DFT results

bilayer of GaSe-type GaInS2 (S-In-Ga-S from the bottom) on SnSe2 in AbC BaaB stacking, site letters run upward, cations lowercase and anions uppercase, layers constrained to equal in-plane lattice constants
functional: rev-vdW-DF2
remark: not checked against measurements; sensitive to the choice of valence shells
energy relative to AbC AccA stacking: 4.98 meV per unit cell
interlayer spacing between the facing atomic planes: 3.043 Å